r²SCAN on r²SCAN+rVV10 geometries run on bare (100)-oriented silicon surface with asymmetric dimers in a primitive (2×2) pattern, surface Si atom (bonded to H and 3 Si; 0.5 Å below the adsorbate-free surface's top heavy atom) beside intact adsorbed SiH3(NiPr2), surface coverage 0.85 nm⁻² (remark: at best metastable, as a reacted form is lower) finished: initial-state Bader charge of Si (no core hole) = 0.01 e, Bader atomic charge q(Si) in the core-hole final state, hole charge counted = -0.83 e
r²SCAN run on quartz (SiO₂) in P3₂21, #154, pair made of an Al-on-Si substitution and a Ge-on-Si substitution, in the q = -1 charge state finished: Si Bader charge (one atom, 4.1 Å from the defect center) = 3.25 e, Si Bader charge (one atom, 4.5 Å from the defect center) = 3.25 e